compound	space group	method	result
monoclinic indium bromide InBr3	C2/m	r2SCAN+rVV10	minimum indium–bromine bond distance d_min 2.69 Å
C14H20N2O2	P21	r2SCAN+rVV10	minimum hydrogen–oxygen bond distance d_min 0.98 Å; minimum carbon–hydrogen bond distance d_min 1.08 Å; minimum carbon–oxygen bond distance d_min 1.24 Å; minimum carbon–nitrogen bond distance d_min 1.35 Å; C–C nearest-neighbor distance 1.39 Å
orthorhombic strontium protactinium sulfide Sr2PaS4	Pbam	r2SCAN+rVV10	minimum protactinium–sulfur bond distance d_min 2.69 Å; minimum strontium–sulfur bond distance d_min 2.97 Å
tetragonal Cr2Pt9Ga intermetallic	P4/mmm	DFT (r2SCAN)	minimum chromium–platinum bond distance d_min 2.74 Å; Pt–Pt nearest-neighbor distance 2.75 Å; minimum platinum–gallium bond distance d_min 2.76 Å
LiAg3Mn2O6	C2/m	r2SCAN+U	minimum manganese–oxygen bond distance d_min 1.91 Å; minimum lithium–oxygen bond distance d_min 2.06 Å; minimum silver–oxygen bond distance d_min 2.08 Å
Ti3NbN4	Pm-3m	DFT (r2SCAN)	minimum niobium–nitrogen bond distance d_min 2.14 Å; minimum titanium–nitrogen bond distance d_min 2.14 Å
Na2Ca2ReO6	C2/m	DFT (r2SCAN)	minimum rhenium–oxygen bond distance d_min 1.93 Å; minimum calcium–oxygen bond distance d_min 2.29 Å; minimum sodium–oxygen bond distance d_min 2.35 Å
cubic MgAgZnAl intermetallic	F-43m	DFT (r2SCAN)	minimum silver–aluminum bond distance d_min 2.78 Å; minimum magnesium–silver bond distance d_min 2.78 Å; minimum magnesium–zinc bond distance d_min 2.78 Å